{"formula": "a Σ5(310) grain boundary in Mo with its tight atom taken out", "xc": "r²SCAN (VASP, on a learned potential's structure, cutoff ev: 450, mesh ang: 32, semicore: True)", "average segregation energy per defect [eV]": -3.04, "boundary energy γ [J m-2]": 1.88}